## BaLa$_3$Sr$_2$Te$_6$ (space group P-4m2)
GGA-PBEsol results
specific surface energy of the easiest face in its most favourable termination: 0.33 J m-2
work function of the most stable termination of the lowest-energy surface: 2.39 eV

## AlBa$_4$Cu$_7$O$_6$Sc$_2$ (space group Imm2)
r²SCAN results
specific surface energy of the easiest face in its most favourable termination: 0.24 J m-2
work function of the most stable termination of the lowest-energy surface: 2.90 eV

## BaCsHf$_4$N$_2$Sb$_4$ (space group P4/mmm)
r²SCAN results
specific surface energy of the easiest face in its most favourable termination: 0.22 J m-2

## Ba$_5$O$_{12}$Zr$_4$ (space group I4/mmm)
r²SCAN results
specific surface energy of the easiest face in its most favourable termination: 0.41 J m-2
work function of the most stable termination of the lowest-energy surface: 2.34 eV

## N$_3$O$_3$RaTi$_4$ (space group I4/mmm)
r²SCAN results
specific surface energy of the easiest face in its most favourable termination: 0.34 J m-2

## Hf$_2$N$_3$Sc (space group P-3m1)
r²SCAN results
specific surface energy of the easiest face in its most favourable termination: 1.64 J m-2
work function of the most stable termination of the lowest-energy surface: 1.93 eV

## HfN$_2$Y (space group R-3m)
r²SCAN results
specific surface energy of the easiest face in its most favourable termination: 1.43 J m-2
work function of the most stable termination of the lowest-energy surface: 1.64 eV

## B$_2$N$_2$NiPdSr$_2$ (space group P-4m2)
GGA-PBEsol results
specific surface energy of the easiest face in its most favourable termination: 0.56 J m-2
work function of the most stable termination of the lowest-energy surface: 1.51 eV

## As$_8$BaLa$_9$SSe (space group Pmmm)
r²SCAN+rVV10 results
specific surface energy of the easiest face in its most favourable termination: 0.44 J m-2
work function of the most stable termination of the lowest-energy surface: 1.36 eV

## Sc7ThN8 (space group Fm-3m)
r²SCAN results
specific surface energy of the easiest face in its most favourable termination: 0.82 J m-2
work function of the most stable termination of the lowest-energy surface: 1.52 eV

## LaRu$_3$Ta$_2$ (space group R3m)
r²SCAN results
specific surface energy of the easiest face in its most favourable termination: 0.66 J m-2
work function of the most stable termination of the lowest-energy surface: 2.59 eV

## Ba$_5$Hf$_4$N$_{10}$Ta (space group P4/n)
r²SCAN results
specific surface energy of the easiest face in its most favourable termination: 0.43 J m-2

## BaS$_4$Sb$_4$Sc$_7$ (space group Pmmm)
GGA-PBEsol results
specific surface energy of the easiest face in its most favourable termination: 0.52 J m-2
work function of the most stable termination of the lowest-energy surface: 1.96 eV

## Ca$_2$Cu$_2$Ni (space group Immm)
r²SCAN results
specific surface energy of the easiest face in its most favourable termination: 0.55 J m-2
work function of the most stable termination of the lowest-energy surface: 2.76 eV

## B$_6$Ba$_2$Ni$_9$ (space group R-3c)
r²SCAN results
specific surface energy of the easiest face in its most favourable termination: 0.64 J m-2
work function of the most stable termination of the lowest-energy surface: 2.33 eV

## Al$_{18}$AuBa$_5$Pt (space group P4/nmm)
r²SCAN results
specific surface energy of the easiest face in its most favourable termination: 0.53 J m-2
work function of the most stable termination of the lowest-energy surface: 1.67 eV

## BaN$_9$W$_6$ (space group P-62m)
r²SCAN results
specific surface energy of the easiest face in its most favourable termination: 0.39 J m-2
work function of the most stable termination of the lowest-energy surface: 2.47 eV

## Be$_4$CoSi (space group F-43m), element: Si
r²SCAN results
specific surface energy of the easiest face in its most favourable termination: 1.50 J m-2

## Au$_5$Ba$_3$Mg (space group Pmmn)
r²SCAN results
specific surface energy of the easiest face in its most favourable termination: 0.33 J m-2
work function of the most stable termination of the lowest-energy surface: 2.03 eV

## B$_8$Ho$_5$Si$_2$ (space group P4/mbm), element: Si
r²SCAN results
specific surface energy of the easiest face in its most favourable termination: 1.31 J m-2
Si fraction of the lowest-energy surface in top view: 0.00 %

## CNTi$_2$ (space group P4/mmm)
r²SCAN results
specific surface energy of the easiest face in its most favourable termination: 1.38 J m-2
work function of the most stable termination of the lowest-energy surface: 2.91 eV

## HfNTi (space group Cmmm)
r²SCAN results
specific surface energy of the easiest face in its most favourable termination: 2.22 J m-2
work function of the most stable termination of the lowest-energy surface: 3.62 eV

## Y3ThN4 (space group Pm-3m)
r²SCAN results
specific surface energy of the easiest face in its most favourable termination: 0.94 J m-2
work function of the most stable termination of the lowest-energy surface: 1.69 eV

## Bi$_3$Se$_4$ (space group R-3m)
r²SCAN+rVV10 results
specific surface energy of the easiest face in its most favourable termination: 0.15 J m-2
work function of the most stable termination of the lowest-energy surface: 4.69 eV